crystal	symmetry	case	theory	result
Na2TaBiSe6	R-3	-	GGA-PBEsol	length of lattice vector a 7.523 Å; c lattice constant 15.78 Å; density 5.860 g/cm³; mean nearest-neighbor separation 2.636 Å
TaRh	R-3m	-	PBEsol+DMFT	highest long-lived on-site d-electron moment in the paramagnetic (PM) phase 0.099 Bohr magnetons; maximum short-time (τ = 0) d-shell moment 1.264 Bohr magnetons; QP mass enhancement 1.083
ScRuAl5	P4/mmm	-	r²SCAN	DOS within ~0.2 eV of EF 0.351 states/eV per atom; G_VRH 71.70 GPa; Hill Young's modulus EH 176.3 GPa; C11 214.1 GPa; C12 34.97 GPa; C13 72.97 GPa
Pb4SnSe2Te3	Imm2	under biaxial strain of +4.5% in the (010) plane	PET-OMat-S (machine-learned potential)	strain energy 23.98 meV/atom; average in-plane normal stress (+ tensile, − compressive) 2.157 GPa